Calculated properties

C18H14Br4 in P-1 by r²SCAN+rVV10 -> C 2p orbital occupancy per atom 3.1, H 1s orbital occupancy per atom 0.7, occupied H 1s band center relative to the valence band maximum -5.55 eV, Br 4p orbital occupancy per atom 5.0, occupied Br 4p band center relative to the valence band maximum -2.02 eV